Calculated properties

crystal  space group  system  method  remark  result
Ta(110) with 3.3 F per nm² on its terrace  -  etch step *TaOF2 + *F → TaOF3(g) (the Ta is an adatom, and takes F from the terrace), 1.23 nm² cell  r2SCAN+rVV10  not checked against measurements  activation energy Ea 0.85 eV; reverse barrier from the adsorbed products 0.22 eV; effective barrier including desorption, defined as the largest rise from any state to a later state 4.03 eV
V_O near the orthorhombic Hf₀.₅Zr₀.₅O₂(100)/amorphous SiO₂ interface  -  site 0.4 Å inside orthorhombic Hf₀.₅Zr₀.₅O₂, counted from interface 2, coordinated to 1 Hf and 1 Zr  r2SCAN  one site in one model; a metastable level in HSE06; the same calculation in HSE06 missed its lab check  defect charge transition energy (+2/+1) above the valence band edge of orthorhombic Hf₀.₅Zr₀.₅O₂ 3.83 eV; defect charge transition energy (+1/0) above the valence band edge of orthorhombic Hf₀.₅Zr₀.₅O₂ 3.75 eV
gaseous SnH(OH)3  -  name: hydridotrihydroxotin  binary-encounter-Bethe (BEB) theory on Hartree-Fock orbitals with an ωB97M-V threshold  not checked against measurements  total electron impact ionisation cross-section at 100 eV 8.63 Å²; total electron impact ionisation cross-section at 200 eV 7.25 Å²; total electron impact ionisation cross-section at 500 eV 4.45 Å²; total electron impact ionisation cross-section at 1000 eV 2.75 Å²
hydrogen interstitial close to the amorphous HfO₂/amorphous InGa₃Zn₂O₈ interface  -  on the a-HfO₂ side, 6.0 Å from interface 2, bonds: 1 O at charge +1, 2 Hf at charge -1  r2SCAN  one site in one model; a metastable level in HSE06; the same calculation in HSE06 missed its lab check  defect level (0/-1) above EV of a-InGa₃Zn₂O₈ 0.93 eV
4H-silicon carbide  P6₃mc  Fe_Si, 4H polytype, charge +1, spin 3/2, on the hexagonal site of Si, about C3v symmetry, nucleus: Si with 4 C at 1.88 to 1.89 Å, 3.08 Å from the atom with the most spin, mean of 3 alike  r2SCAN on HSE06 geometries  the ground state is unsure  net unpaired spin inside the atomic Voronoi polyhedron 0.017 electrons
IrSrGe₃  I4mm  DFT-r2SCAN optimised crystal structure  PBEsol  -  areal ballistic conductance for transport normal to the (001) plane 0.441 ×10¹⁵ S/m²; areal ballistic conductance for transport normal to the (100) plane 0.327 ×10¹⁵ S/m²; areal ballistic conductance for transport normal to the (110) plane 0.322 ×10¹⁵ S/m²; areal ballistic conductance for transport normal to the (101) plane 0.365 ×10¹⁵ S/m²; areal ballistic conductance for transport normal to the (111) plane 0.341 ×10¹⁵ S/m²
Zr substituting for Ni at the Σ5 (310)[001] symmetric tilt grain boundary in CsCl-type NiAl  -  one solute atom per 0.78 nm²  PBEsol  not checked against measurements  Rice-Wang change in work of separation per solute atom, solute left in its as-cleaved position (negative if embrittling) 0.11 eV
bimolecular gas-phase abstraction step H + SiH₃Cl → SiH₃ + HCl  -  -  transition-state theory with Eckart tunneling on ωB97M-V//ωB97X-D3(BJ)  a lower saddle may exist  log10 per-collision reaction probability (HPL, 100 °C) -13.7; log10 per-collision reaction probability (HPL, 200 °C) -11.2; log10 per-collision reaction probability (HPL, 300 °C) -9.5; log10 per-collision reaction probability (HPL, 400 °C) -8.4
C54-titanium disilicide  -  diffusion of the Ru_Ti-V_Ti complex, path: the lowest for long-range travel along one line  PBEsol  a rival form or path lies close; not checked against measurements  lowest principal value of the migration dipole tensor, P_saddle − ⟨P_ground⟩ with the ground state averaged over its orientations (positive when it dilates the lattice) -2.1 eV; second-largest eigenvalue of the migration dipole tensor P_sad − ⟨Pgs⟩, ground state averaged over its orientations, positive sign for dilation 8.8 eV; largest eigenvalue of ΔPij = Pij(saddle) − ⟨Pij(ground state)⟩ averaged over orientations (positive for lattice expansion) 18.0 eV
MgCp2 adsorbed on amorphous SiO2 with 4.1 Si-CH3 per nm²  -  intact molecule, surface coverage 0.69 nm^-2  r2SCAN+rVV10  one small patch, and a learned potential made the glass  net Bader charge of the adsorbate 0.02 e; ΔE_vac on adsorption 0.16 eV
bare copper(111)  -  (dimethylamino)trimethylsilane adsorbed, 0.88 nm² periodic slab, gas held at 10 Pa  transition-state theory on rev-vdW-DF2//r2SCAN+rVV10  this method missed its lab check on desorption  log10 of the equilibrium fractional coverage by the intact molecule at 250 °C, ignoring reactions -8.0
aqueous-phase [CoF₂(OH)(H₂O)₃]  -  oct., spin mult. 1  ωB97M-V/SMD//B3LYP-D4 with no outer waters  a closed shell was kept, though an open one is lower  IAO net charge q(Co) 1.53 e; average IAO charge per F ligand -0.73 e; IAO charge per coordinated H2O (avg.) 0.17 e; IAO charge on the hydroxide ligand -0.58 e; intrinsic atomic orbital (IAO) charge of the most positive hydrogen 0.440 e
the reaction SiI2OC(CH3)(CHC(CH3)(O))* → SiIOC(CH3)(CHC(CH3)(O))* + I* on Ru/Si-terminated CsCl-type RuSi(110)  -  -  rev-vdW-DF2  this method missed its lab check  reaction barrier measured from the adsorbed reactant 0.19 eV
the reaction Ni(iPr-dad)* + O* → Ni(CH3CH(CH3)NCHCHNC(CH3)CH3)* + OH* on Ni(111)  -  iPr-dad: 1,4-diisopropyl-1,4-diazabutadiene  r2SCAN+rVV10//rev-vdW-DF2  this method puts whole depositions too far uphill  reaction energy at infinite separation of the adsorbed species -0.15 eV
a-InGaZnO₄ at a low density of 5.24 g/cm³  -  In atom (bonded to 6 O at 2.12 to 2.40 Å), pristine, quenched model 2  LAK on r2SCAN geometries  such values missed their lab check, which had only other elements; a learned potential made the glass  QCC C_Q for In-115 227 MHz
dissociation of adsorbed SiF₂N(CH₃)₂ into adsorbed N(CH₃)₂ and SiF₂ on the Si-terminated (112) surface of tetragonal WSi₂  -  -  harmonic transition-state theory on r2SCAN+rVV10//rev-vdW-DF2  the same calculation in rev-vdW-DF2 missed its lab check on barriers  log10 k_fwd (s⁻¹) at 200 °C 4.4; log10 k_fwd (s⁻¹) at 300 °C 5.9; log10 k_fwd (s⁻¹) at 400 °C 7.0; log10 of the reverse rate coefficient in s⁻¹ per surface site at 300 °C, for unit coverages of the reacting species 8.5